Crystal & System & Functional & Remark & Result \\
\hline
Mg-substituted wurtzite ZnO (50% of all cation sites) with neighboring c-plane cation layers filled one by one & σ = 0, Zn$_{24}$Mg$_{24}$O$_{48}$ supercell & HSE06 on r²SCAN+rVV10 geometries & this method missed its lab check & calculated band gap (counting any defect levels) 3.40 eV \\
GaN:As (wurtzite, 8.33% of anion sites substituted) & stress: 0, cell: Ga$_{48}$N$_{44}$As$_{4}$, polarization switching: homogeneous, path: via layered hexagonal & HSE06 on r²SCAN+rVV10 geometries & - & calculated band gap (at the transition state) 2.15 eV \\
sphalerite-structure Al$_{0.75}$Sc$_{0.25}$N:Y (12.5 at.% of cations) & stress-free, Al$_{30}$Sc$_{12}$Y$_{6}$N$_{48}$ SQS supercell, one configuration & HSE06 on r²SCAN+rVV10 geometries & this method missed its lab check & calculated band gap (counting any defect levels) 3.72 eV \\
P42/nmc ZrO$_{2}$ containing 3.12% uncompensated V_O per O site & lattice-matched to the (111) plane of the polar phase at 0% biaxial strain, in its own lowest-energy orientation, Zr$_{32}$O$_{62}$ supercell & HSE06 on r²SCAN+rVV10 geometries & not checked against measurements & calculated band gap (counting any defect levels) 1.91 eV \\
polar Pca2₁ phase of HfO$_{2}$ with 6.25 cat.% Al and compensating vacancies on 1.56% of O sites & uniform cation-plane-crossing switching path through Pbcm (oxygen crosses), (001) film, ε$_{biax}$ = +2%, one quasirandom Hf$_{30}$Al$_{2}$O$_{63}$ cell & HSE06 on r²SCAN+rVV10 geometries & - & calculated band gap (at the transition state) 5.02 eV \\
antipolar o-ZrO$_{2}$ (Pbca) with 6.25% Gd cation substitution compensated by 1.56% vacancies on the O sublattice & in-plane lattice fixed to the polar phase's (001) plane at +3% biaxial strain, most stable orientation of this phase, one Zr$_{30}$Gd$_{2}$O$_{63}$ special quasirandom structure & HSE06 on r²SCAN+rVV10 geometries & not checked against measurements; 4f levels left out & calculated band gap (counting any defect levels) 4.96 eV \\
Hf$_{0.5}$Zr$_{0.5}$O$_{2}$, tetragonal, S.G. P42/nmc, cation sites 12.5% Gd and 12.5% Nb & stress-free, Hf$_{12}$Zr$_{12}$Gd$_{4}$Nb$_{4}$O$_{64}$ SQS supercell, one configuration & r2SCAN meta-GGA & not checked against measurements; 4f levels left out & calculated band gap (counting any defect levels) 3.74 eV \\
sphalerite-structure AlN:(Li,V) with 16.7 at.% Li and 16.7 at.% V relative to all cations & stress-free, Al$_{32}$Li$_{8}$V$_{8}$N$_{48}$ SQS supercell, one configuration & DFT (PBEsol) & the same calculation in HSE06 missed its lab check; an electronic state is unsure & calculated band gap (counting any defect levels) 0.19 eV \\
vacancy-compensated Be-doped HfO$_{2}$ (monoclinic, P21/c) with 3.12% Be on cation sites and 1.56% vacancies on O sites & stress-free, Hf$_{31}$BeO$_{63}$ SQS supercell, one configuration & HSE06 on r²SCAN+rVV10 geometries & not checked against measurements & calculated band gap (counting any defect levels) 5.39 eV \\
wurtzite AlN alloyed with Y at 41.7% of the cation sites & zero stress, one Al$_{28}$Y$_{20}$N$_{48}$ SQS supercell, coherent switching path through the planar layered-hexagonal structure & HSE06 on r²SCAN+rVV10 geometries & - & calculated band gap (at the transition state) 2.40 eV \\
Y-substituted wurtzite AlN (8.33% of all cation sites) with neighboring c-plane cation layers filled one by one & σ = 0, Al$_{44}$Y$_{4}$N$_{48}$ supercell & HSE06 hybrid DFT & this method missed its lab check & calculated band gap (counting any defect levels) 4.61 eV \\
tetragonal P42/nmc Hf$_{0.5}$Zr$_{0.5}$O$_{2}$ with Ce substituting 25% of the cations & stress-free, Hf$_{12}$Zr$_{12}$Ce$_{8}$O$_{64}$ SQS supercell, one configuration & DFT (PBEsol) & not checked against measurements & calculated band gap (counting any defect levels) 2.12 eV \\
antipolar orthorhombic (Pbca) Hf0.5Zr0.5O2 with Al on 6.25% of the cation sites and compensating vacancies on 1.56% of the O sites & clamped to the polar phase's (111) plane at +1% biaxial strain, in its own lowest orientation, one quasi-random Hf15Zr15Al2O63 cell & HSE06 on r²SCAN+rVV10 geometries & not checked against measurements & calculated band gap (counting any defect levels) 5.39 eV \\
anatase-phase TiO$_{2}$ with 2 Mg substituted for Ti and 2 O atoms removed in a cell of 8 formula units & most stable of the configurations tested, unstressed, P21 space group & r²SCAN+rVV10 & not checked against measurements; the anatase cell is probably only metastable; the anatase cell is partly reconstructed & calculated band gap 3.75 eV \\
wurtzite Al$_{0.75}$Sc$_{0.25}$N alloyed with Y at 16.7% of the cation sites & (0001)-oriented film at +2% epitaxial strain, biaxial, one Al$_{28}$Sc$_{12}$Y$_{8}$N$_{48}$ special quasirandom structure, uniform switching through the hexagonal layered (h-BN-type) phase & HSE06 on r²SCAN+rVV10 geometries & - & calculated band gap (at the transition state) 2.39 eV \\
anatase-phase TiO$_{2}$ in which 1 Ga and 1 V replace Ti atoms in a cell of 8 formula units & space group P$\bar{4}$2m, lowest-energy configuration sampled, fully relaxed at zero pressure & DFT (PBEsol) & not checked against measurements & calculated band gap 2.06 eV \\
Ga$_{0.75}$Sc$_{0.25}$N in the flat-layer P6_3/mmc-type hexagonal structure (planarity imposed), 33.3% of cation sites occupied by Al & stress-free, Ga$_{20}$Al$_{16}$Sc$_{12}$N$_{48}$ SQS supercell, one configuration & r2SCAN meta-GGA & the same calculation in HSE06 missed its lab check & calculated band gap (counting any defect levels) 2.50 eV \\
Ge:Hf$_{0.5}$Zr$_{0.5}$O$_{2}$ in the antipolar Pbca phase, 3.12 cation% Ge & stress-free, Zr$_{16}$Hf$_{15}$GeO$_{64}$ SQS supercell, one configuration & HSE06 on r²SCAN+rVV10 geometries & not checked against measurements & calculated band gap (counting any defect levels) 5.14 eV \\
SrCeO$_{3}$ with the ilmenite structure & fully optimized at 0 GPa, R$\bar{3}$ space group & HSE06 on r²SCAN+rVV10 geometries & not checked against measurements; the ilmenite-type cell's phonons weren't tested & calculated band gap 4.16 eV \\
AlN:Hf with compensating cation vacancies, layered hexagonal with the layers fixed flat, cation-site fractions 6.25% Hf and 2.08% vacant & stress-free, Al$_{44}$Hf$_{3}$N$_{48}$ SQS supercell, one configuration & HSE06 on r²SCAN+rVV10 geometries & this method missed its lab check & calculated band gap (counting any defect levels) 4.20 eV \\
polar Pca2₁ phase of ZrO$_{2}$ with 12.5 cat.% Al and 12.5 cat.% Ta & no applied stress, Zr$_{24}$Al$_{4}$Ta$_{4}$O$_{64}$ quasirandom supercell (one configuration), homogeneous reversal via polar-spacer layer interchange & HSE06 on r²SCAN+rVV10 geometries & - & calculated band gap (at the transition state) 5.47 eV \\
polar Pca2₁ phase of HfO$_{2}$ with 6.25 cat.% Gd and compensating vacancies on 1.56% of O sites & fully relaxed, one Hf$_{30}$Gd$_{2}$O$_{63}$ SQS, lowest unconstrained polarization switching pathway found for 32 f.u. & HSE06 on r²SCAN+rVV10 geometries & 4f levels left out & calculated band gap (at the transition state) 5.04 eV \\
rutile-type TiO$_{2}$ & (001) layer biaxially strained by 0%, P42/mnm space group & r²SCAN+rVV10 & not checked against measurements & calculated band gap 2.21 eV \\
wurtzite Al0.75Sc0.25N with B on 12.5% of the cation sites & stress-free, one quasi-random Al30Sc12B6N48 cell & HSE06 hybrid DFT & this method missed its lab check & calculated band gap (counting any defect levels) 3.30 eV \\